Computed values

r2SCAN meta-GGA predicts that a Be-for-Zn substitution (Be_Zn) in inverse spinel zinc orthostannate (space group P4122) (on the 4a site with 6 O neighbours at a mean 2.13 Å) has a number of unpaired electrons per defect of charge +1 of 1 and a number of unpaired electrons per defect of charge 0 of 0.0. r²SCAN with semicore states gives an O atom (bonded to 2 Ga and 1 Zn at 1.82 to 2.01 Å) in amorphous oxide of Ga and Zn in the atomic ratio 2:1 (defect-free, quenched sample 4) (remark: such values missed their lab check; a learned potential made the glass) a ¹⁷O quadrupolar coupling constant C_Q of 5.23 MHz. HSE06 on r²SCAN+rVV10 geometries predicts that α-PbO2-type TiO2 with 4 V for Ti and 1 Ti vacancy in 12 formula units (lowest arrangement found, stress-free, space group P1) (remark: not checked against measurements; the α-PbO2-type cell's phonons weren't tested) has a calculated E_gap of 3.43 eV. ωB97M-V/SMD//B3LYP-D4 predicts that the aqueous cleavage of the Si-O bond of Si(OH)F2-OSi(OH)3 (a cluster model of SiO2) by F⁻ with NH4⁺ (3 further explicit waters, etchant at 1 mol/L, its parts already together, associative path) (remark: this method missed its lab check) has a third-intermediate (adduct) electronic energy relative to the reactants at infinite separation of -53.7 kJ/mol, a ΔE_elec of TS4 (Si–O cleavage) vs. separated reactants of -53.5 kJ/mol and an E_elec(PC) rel. to isolated reactants of -96.8 kJ/mol.